DFT results

At the r²SCAN level, lanthanum on the titanium sublattice at the γ$_{us}$ configuration for (10$\bar{1}$0) slip by 1/3[$\bar{1}$2$\bar{1}$0] in Ti (P6$_{3}$/mmc) (remark: not checked against measurements; this method probably overstates the magnetism) shows a segregation energy at the site closest to the fault plane (negative = bound) of -0.621 eV and a segregation energy at the lowest-energy site near the fault (negative = bound) of -0.702 eV.

At the PBEsol on r2SCAN geometries level, Cr substituting for Ti at the cation-centred (111) coherent twin boundary in TiN (Fm$\bar{3}$m) (remark: not checked against measurements; this method finds another magnetic state) shows a segregation energy at the site closest to the fault plane (negative = bound) of 0.431 eV.

According to PBEsol on r2SCAN geometries, substitutional Os solute on the Re site at the (0001) deformation fault (I2) in Re (P6$_{3}$/mmc) (remark: not checked against measurements) has a segregation energy at the site closest to the fault plane (negative = bound) of 0.179 eV and a segregation energy at the lowest-energy site near the fault (negative = bound) of -0.005 eV.

According to r2SCAN (VASP), N interstitial at the (111) coherent twin boundary in Ag (Fm$\bar{3}$m) (remark: not checked against measurements) has a segregation energy at the lowest-energy site in the fault (negative = bound) of -0.103 eV.

According to r2SCAN (VASP), Be substituting for Al at an intrinsic stacking fault (ISF) on (111) in AlN (F$\bar{4}$3m) (in the q = -1 charge state) (remark: not checked against measurements; uncertain by about 0.02 eV from the potential step across the fault) has a dopant segregation energy at the site closest to the fault plane, taken from the side of the polar fault with the lower dopant energy, negative values meaning segregation is favored of 0.235 eV and a minimum segregation energy over sites near the planar fault, for the side of the polar fault on which the defect has the lower energy, negative if bound to the fault of -0.001 eV.

At the r²SCAN level, Os on Hf's site at the I2 stacking fault on (0001) in Hf (P63/mmc) (remark: not checked against measurements; a lower structure may be missing) shows a segregation energy at the site closest to the fault plane (negative = bound) of 0.017 eV and a segregation energy at the lowest-energy site near the fault (negative = bound) of -0.201 eV.

According to rev-vdW-DF2, a single P-for-Si substitution 2.1 Å under the terminating Sc plane of ScSi(010) (in the c < a < b setting) (remark: this method missed its lab check on pure metals; run without spin, though it may be magnetic; reference state: run without spin, though it may be magnetic) has a segregation energy E$_{seg}$ with respect to the same type of site at a depth of 5.4 Å (negative if this site is favoured) of 0.02 eV.

At the rev-vdW-DF2 level, a single Hf-for-Al substitution in the terminating Al plane of NiAl(100) (remark: this method missed its lab check on pure metals) shows a segregation energy E$_{seg}$ with respect to the same type of site at a depth of 5.7 Å (negative if this site is favoured) of -0.61 eV.

At the r2SCAN+rVV10 on rescaled rev-vdW-DF2 geometries level, substitutional Zr on the Ni site 0.7 Å below the Ni-terminated δ-Ni$_{2}$Si(100) surface (c > a > b cell setting) (remark: the same calculation in rev-vdW-DF2 missed its lab check on pure metals; reference state: a whole plane shifted sideways, so it may depend on the slab's size) shows a segregation energy E$_{seg}$ with respect to the same type of site at a depth of 3.8 Å (negative if this site is favoured) of -0.93 eV.

At the HSE06 on r2SCAN geometries (VASP) level, interstitial Li at the intrinsic stacking fault on (111) in C (Fd-3m) (charge +1) (remark: not checked against measurements) shows a segregation energy at the lowest-energy site in the fault (negative = bound) of -0.989 eV.

At the RPBE on r2SCAN geometries level, Pt on Ru's site at the coherent twin boundary on (10-11) in Ru (P63/mmc) (remark: not checked against measurements; the reference site may not be converged) shows an E$_{seg}$ at the tighter in-plane site of the fault, negative for binding of -0.014 eV and a segregation energy at the lowest-energy site near the fault (negative = bound) of -0.050 eV.

At the PBEsol on rescaled r2SCAN geometries (VASP) level, substitutional Mg solute on the Cd site at the (0001) deformation fault (I2) in CdSe (P6$_{3}$mc) (in the q = 0 charge state) (remark: not checked against measurements) shows a segregation energy at the site closest to the fault plane (negative = bound) of 0.009 eV and a segregation energy at the lowest-energy site near the fault (negative = bound) of 0.003 eV.

According to PBEsol on r2SCAN geometries, Be substituting for Pt at an intrinsic stacking fault (ISF) on (111) in Pt (Fm$\bar{3}$m) (remark: not checked against measurements; a lower structure may be missing) has a segregation energy at the site closest to the fault plane (negative = bound) of 0.068 eV and a segregation energy at the lowest-energy site near the fault (negative = bound) of -0.023 eV.

According to PBEsol on r2SCAN geometries, Mo on Al's site at the antiphase boundary on (110) in IrAl (Pm-3m) (with a shift of 1/2[1-11], after sliding sideways from the ideal structure) (remark: not checked against measurements; the guest's magnetic state differs between sites) has a segregation energy at the site closest to the fault plane (negative = bound) of -1.331 eV.

According to RPBE on r2SCAN geometries, Ga substituting for Zr at the cation-centred (111) coherent twin boundary in ZrN (Fm$\bar{3}$m) (remark: not checked against measurements) has a segregation energy at the site closest to the fault plane (negative = bound) of 0.607 eV and a segregation energy at the lowest-energy site near the fault (negative = bound) of -0.065 eV.